Calculated properties

[r2SCAN on r2SCAN+rVV10 geometries] bare a-Al2O3, Cl atom (bonded to Si, and to Al of the surface) of intact adsorbed SiMe3Cl, coverage 0.90 per nm² (remark: one small patch, and a learned potential made the glass; at best metastable, as a reacted form is lower): ground-state QTAIM charge of Cl = -0.80 e, QTAIM charge of Cl in the presence of the core hole, including the hole's charge = -0.04 e, Bader electrons gained by the adsorbate upon core-hole creation (overestimates the charge transfer) = 0.09
[r2SCAN on r2SCAN+rVV10 geometries] (2×2) phase of fcc-site O on Ir(111) at 1/4 ML coverage, Cl atom (bonded to Si) of intact adsorbed SiCl2, coverage 0.98 per nm² (remark: a bond of the surface opens): ground-state QTAIM charge of Cl = -0.73 e, QTAIM charge of Cl in the presence of the core hole, including the hole's charge = -0.03 e, Bader electrons gained by the adsorbate upon core-hole creation (overestimates the charge transfer) = 0.70
[DFT-r2SCAN] TaSi2 (P6_222), Cl interstitial, most stable site, Cl next to 6 Si and 2 Ta, host Si displaced off the lattice sites: Cl Bader charge = -1.12 e, Cl Bader volume = 15.0 Å3
[r2SCAN on r2SCAN+rVV10 geometries] Cl-terminated Si(100)-(2×1) (one Cl per dimer atom), surface Cl atom (bonded to Al of the adsorbate; 2.5 Å above the adsorbate-free surface's top heavy atom) beside reacted AlMeCl2 (split into AlCl3 (with Cl from the slab, with no bond to the surface) and CH3 (on Si)), coverage 0.85 per nm² (remark: other products may be lower): ground-state QTAIM charge of Cl = -0.79 e, QTAIM charge of Cl in the presence of the core hole, including the hole's charge = 0.03 e